{"formula": "Ru(0001) surface reaction Ru(cymene)(chd)* → Ru(cyclo[C(CH(CH₃)₂)CHCHC(CH₂)CHCH])(chd)* + H* in the presence of 5.7 CO per nm²", "case": "1.59 nm² cell, chd: 1,3-cyclohexadiene, cymene: p-cymene", "xc": "harmonic transition-state theory on RPBE//rev-vdW-DF2", "remark": "any barrier to entering the layer is left out; may be too fast, as any rise to the separated fragments isn't counted", "log10 of the probability of reaction per impinging gas molecule at 300 °C, provided the layer does not block it": -28.0}
{"formula": "dissociation of adsorbed HCHO to adsorbed CH₂ and O on Rh(111) with 1.9 preadsorbed acetylacetonate ligands per nm²", "case": "1.57 nm² cell, acac: acetylacetonate", "xc": "harmonic transition-state theory on r2SCAN+rVV10//rev-vdW-DF2", "remark": "the same calculation in rev-vdW-DF2 missed its lab check on clean surfaces' barriers; any barrier to entering the layer is left out; the slab's lower magnetic state isn't used", "log10 of the probability of reaction per impinging gas molecule at 300 °C, provided the layer does not block it": -2.5}
{"formula": "the reaction Mo(CH2CHCH2)Cp(CO)2* → Mo(CH2CHCH)Cp(CO)2* + H* on Mo(110) precovered with 4.6 O per nm²", "case": "1.75 nm² cell", "xc": "harmonic transition-state theory on optB88-vdW//rev-vdW-DF2", "remark": "the same calculation in rev-vdW-DF2 missed its lab check on clean surfaces' barriers; any barrier to entering the layer is left out; may be too fast, as any rise to the separated fragments isn't counted", "log10 of the probability of reaction per impinging gas molecule at 300 °C, provided the layer does not block it": 0.0}
{"formula": "surface reaction CH₃CH₂OH_ads → CH₃CH₂O_ads + H_ads on Ir(111) with 2.9 × 10¹⁴ cm⁻² of preadsorbed CH₂CHCH₂", "case": "1.03 nm² cell", "xc": "harmonic transition-state theory on optB88-vdW//rev-vdW-DF2", "remark": "the same calculation in rev-vdW-DF2 missed its lab check on clean surfaces' barriers; any barrier to entering the layer is left out", "log10 of the probability of reaction per impinging gas molecule at 300 °C, provided the layer does not block it": -3.9}
{"formula": "dissociation of MoOCl₄* into MoCl₄* and O* on the Si-terminated (112) surface of tetragonal MoSi₂ precovered with 16.9 Si/nm²", "case": "1.24 nm² cell", "xc": "harmonic transition-state theory on RPBE//rev-vdW-DF2", "remark": "the layer has a lower arrangement that the search missed; the surface itself rearranges; counts from the reactant's rearranged layer; only an estimate, as no saddle converged", "log10 of the reaction probability per incident gas molecule at 300 °C": 0.0}
{"formula": "reaction Al(N(CH3)2)3* → Al(N(CH3)2)2* + N(CH3)2* on Al-terminated θ-CuAl2(001) precovered with 21.9 Cu per nm²", "case": "1.83 nm² cell", "xc": "harmonic transition-state theory on RPBE//rev-vdW-DF2", "remark": "the layer has a lower arrangement that the search missed; the surface itself rearranges; the layer rearranges into a lower form than its reference; the layer is metastable; may be too fast, as any rise to the separated fragments isn't counted", "log10 of the reaction probability per incident gas molecule at 300 °C": -5.9}